First-principles data

## ZrSi₂ (zirconium silicide) (Cmcm), interstitial hydrogen diffusion, rate-limiting transition state for 3D diffusion, H with 2 Si and 2 Zr neighbors
r2SCAN results
d_min(H-Si): 1.70 Å
d_min(H-Zr): 1.94 Å
H offset from the nearest ideal Si position: 1.60 Å
H jump distance: 1.21 Å

## interstitial H at the (113) twin boundary of C54-TiSi₂, 1.4 solute atoms per nm², with a the shortest axis and c the longest
r2SCAN results
closest H-Si approach: 1.79 Å
closest H-Ti approach: 1.84 Å
Bader-analysis charge state of the hydrogen solute (negative = electrons gained): -0.63 e
additional expansion perpendicular to the boundary plane vs. the clean boundary: 0.01 Å